Calculations on the (3 3 1̄) surface plane of Cd₂ZnTe₃ in Cc (outermost layer Cd₂ZnTe₃, subsurface Cd₂ZnTe₃) with r²SCAN+rVV10 yield a surface energy γ̄ (mean of top and bottom surfaces) of 0.39 J m⁻² and an average tensile surface stress (τ_11 + τ_22)/2 of 0.2 N/m. Calculations on the (1 0 0) surface plane of HgCd₂SeS₂ in Cmc2₁ (outermost layer CdS, subsurface CdS and, on the other side, outermost layer HgSe, subsurface CdS) with r²SCAN+rVV10 yield a surface energy γ̄ (mean of top and bottom surfaces) of 0.39 J m⁻² and an average tensile surface stress (τ_11 + τ_22)/2 of 0.3 N/m. Calculations on the (101̄0) surface plane of ordered Sc₄.₅Al₁.₅N in P3̄m1 (outermost layer 2 Sc, subsurface ScAlN, 2 Sc and ScAlN and, on the other side, outermost layer ScAl, subsurface 2 Sc) with DFT (r2SCAN) yield a surface energy γ̄ (mean of top and bottom surfaces) of 1.53 J m⁻² and an average tensile surface stress (τ_11 + τ_22)/2 of 1.0 N/m. Calculations on the (0001) surface of La3Pd2ZnIn3 in P-62m (ending in La3Zn over Pd2In3 and, on the other side, ending in Pd2In3 over La3Zn) with DFT (r2SCAN) yield a surface energy γ̄ (mean of top and bottom surfaces) of 1.18 J m⁻² and an average tensile surface stress (τ_11 + τ_22)/2 of 0.8 N/m. With DFT (r2SCAN), we obtain for the (1 0 0) surface plane of Sc₂MgGa₂ in P4/mbm (outermost layer Mg, subsurface Ga and, on the other side, outermost layer Ga, subsurface Sc) a surface energy γ̄ (mean of top and bottom surfaces) of 1.44 J m⁻² and an average tensile surface stress (τ_11 + τ_22)/2 of 1.2 N/m. Calculations on the (0 0 1) surface plane of ordered Sr₀.₅Ca₀.₅GaN in P4mm (outermost layer Ca, subsurface N and, on the other side, outermost layer Sr, subsurface N) with DFT (r2SCAN) yield a surface energy γ̄ (mean of top and bottom surfaces) of 0.77 J m⁻² and an average tensile surface stress (τ_11 + τ_22)/2 of 2.3 N/m. With DFT (r2SCAN), we obtain for the (0 1 1) surface plane of V₂Rh₃Ir₃ in Amm2 (outermost layer RhIr, subsurface VIr and, on the other side, outermost layer RhIr, subsurface VRh) a surface energy γ̄ (mean of top and bottom surfaces) of 2.81 J m⁻² and an average tensile surface stress (τ_11 + τ_22)/2 of 2.1 N/m. Calculations on the (1 1 1) surface plane of Cu₂CdSnTe₂Se₂ in Fmm2 (outermost layer half a plane of Cd, subsurface Se and, on the other side, outermost layer half a plane of Cd, subsurface Te) with r²SCAN+rVV10 yield a surface energy γ̄ (mean of top and bottom surfaces) of 0.55 J m⁻² and an average tensile surface stress (τ_11 + τ_22)/2 of -0.1 N/m. Calculations on the (0 0 1) surface plane of Co₂Ni₃Cu in P4/mmm (outermost layer Cu, subsurface Ni and, on the other side, outermost layer Ni, subsurface Co) with DFT (r2SCAN) yield a surface energy γ̄ (mean of top and bottom surfaces) of 2.05 J m⁻² and an average tensile surface stress (τ_11 + τ_22)/2 of 1.7 N/m. With DFT (r2SCAN), we obtain for the (0001) surface plane of Nb₇Ni₆ mu phase (outermost layer Nb, subsurface Nb and Nb and, on the other side, outermost layer 3 Ni, subsurface Nb) a surface energy γ̄ (mean of top and bottom surfaces) of 2.40 J m⁻² and an average tensile surface stress (τ_11 + τ_22)/2 of 1.2 N/m. With DFT (r2SCAN), we obtain for the (112̄1) surface plane of Sc₃PdPt₂In₃ in P6̄2m (outermost layer 2 Pt, subsurface 2 Sc and, on the other side, outermost layer Pd, subsurface In) a surface energy γ̄ (mean of top and bottom surfaces) of 1.24 J m⁻² and an average tensile surface stress (τ_11 + τ_22)/2 of 1.2 N/m. With DFT (r2SCAN), we obtain for the (101̄0) surface plane of FeTa₃S₆ in P6₃22 (outermost layer Ta₂S₄, subsurface FeTa₂S₄ and, on the other side, outermost layer FeTa₂S₄, subsurface FeTa₂S₄) a surface energy γ̄ (mean of top and bottom surfaces) of 1.45 J m⁻² and an average tensile surface stress (τ_11 + τ_22)/2 of -0.2 N/m. With DFT (r2SCAN), we obtain for the (001) surface of high-temperature V3O5 in C2/c (ending in O over V and O) a surface energy γ̄ (mean of top and bottom surfaces) of 1.33 J m⁻² and an average tensile surface stress (τ_11 + τ_22)/2 of -0.1 N/m. Calculations on the (101̄1) surface plane of BaAlGe in P6̄m2 (outermost layer Al, subsurface Ba and, on the other side, outermost layer Ge, subsurface Ba) with DFT (r2SCAN) yield a surface energy γ̄ (mean of top and bottom surfaces) of 0.59 J m⁻² and an average tensile surface stress (τ_11 + τ_22)/2 of 0.7 N/m. Calculations on the (001) surface of MgPtNbO6 in P42nm (ending in half a plane of MgO2 over NbO2 and, on the other side, ending in half a plane of MgO2 over PtO2) with DFT (r2SCAN) yield a surface energy γ̄ (mean of top and bottom surfaces) of 1.59 J m⁻² and an average tensile surface stress (τ_11 + τ_22)/2 of 0.9 N/m. With DFT (r2SCAN), we obtain for the (1 1 0) surface plane of filled skutterudite PrRu₄Sb₁₂ (outermost layer Sb, subsurface 2 Sb and, on the other side, outermost layer 2 Sb, subsurface Ru₂Sb₂) a surface energy γ̄ (mean of top and bottom surfaces) of 1.03 J m⁻² and an average tensile surface stress (τ_11 + τ_22)/2 of 0.2 N/m. Calculations on the (0001) surface of CaCu5-type LaCu5 in P6/mmm (ending in 3 Cu over LaCu2 and, on the other side, ending in LaCu2 over 3 Cu) with DFT (r2SCAN) yield a surface energy γ̄ (mean of top and bottom surfaces) of 1.35 J m⁻² and an average tensile surface stress (τ_11 + τ_22)/2 of 1.7 N/m. Calculations on the (1 1 0) surface plane of SrMg₄Ge₂ in P4₂/mnm (outermost layer half a plane of Mg, subsurface Mg₂Ge and, on the other side, outermost layer half a plane of Mg, subsurface Sr₂Ge₂) with DFT (r2SCAN) yield a surface energy γ̄ (mean of top and bottom surfaces) of 0.84 J m⁻² and an average tensile surface stress (τ_11 + τ_22)/2 of 0.4 N/m. With DFT (r2SCAN), we obtain for the (0 0 1) surface plane of Cu₃Si in I4/mmm (outermost layer 2 Cu, subsurface CuSi and, on the other side, outermost layer CuSi, subsurface 2 Cu) a surface energy γ̄ (mean of top and bottom surfaces) of 1.63 J m⁻² and an average tensile surface stress (τ_11 + τ_22)/2 of 1.0 N/m. Calculations on the (01-12) surface of Mg2Ni3Si in R-3m (ending in Mg over 2 Ni and, on the other side, ending in NiSi over Mg) with DFT (r2SCAN) yield a surface energy γ̄ (mean of top and bottom surfaces) of 1.90 J m⁻² and an average tensile surface stress (τ_11 + τ_22)/2 of 1.5 N/m. With DFT (r2SCAN), we obtain for the (1 0 0) surface plane of VCr₂Ga in Ama2 (outermost layer Cr, subsurface VCrGa and, on the other side, outermost layer VCrGa, subsurface Cr) a surface energy γ̄ (mean of top and bottom surfaces) of 2.04 J m⁻² and an average tensile surface stress (τ_11 + τ_22)/2 of 0.8 N/m. Calculations on the (112̄3) surface plane of BiCr₃(BO₃)₄ in R32 (outermost layer O (out of BO), subsurface half a plane of O and Cr and, on the other side, outermost layer 2 O, subsurface half a plane of O, B (out of BO) and 2 Cr) with r²SCAN+U yield a surface energy γ̄ (mean of top and bottom surfaces) of 1.26 J m⁻², a position of filled surface states above the valence band edge of 0.35 eV, a surface LUMO depth below the bulk conduction band minimum of 1.19 eV and an average tensile surface stress (τ_11 + τ_22)/2 of 0.7 N/m. Calculations on the (0001) surface of LaCo6Si4 in P-6m2 (ending in Co3Si3 over LaCo3Si and, on the other side, ending in LaCo3Si over Co3Si3) with DFT (r2SCAN) yield a surface energy γ̄ (mean of top and bottom surfaces) of 2.03 J m⁻² and an average tensile surface stress (τ_11 + τ_22)/2 of 1.7 N/m. Calculations on the (1 0 0) surface plane of Er₂Fe₂Si₂C in C2/m (outermost layer half a plane of Er, subsurface C and, on the other side, outermost layer half a plane of Er, subsurface Si) with DFT (r2SCAN) yield a surface energy γ̄ (mean of top and bottom surfaces) of 2.15 J m⁻² and an average tensile surface stress (τ_11 + τ_22)/2 of 1.0 N/m.